DFT results

| Formula | Symmetry | Method | Remark | Formation energy [eV per atom] |
|---|---|---|---|---|
| PbSn₃S₃Se | Pmmm | r2SCAN | - | -0.47 |
| Sn₃PbSe₄ | Cmmm | r2SCAN | - | -0.47 |
| BiY₄P₂Se | P2/m | r2SCAN+D3(BJ) | doubtful: it includes the strain energy of another functional's geometry | -1.79 |
| AlGa₄AsSb₄ | R3m | rev-vdW-DF2 | doubtful: it includes the strain energy of another functional's geometry | -0.16 |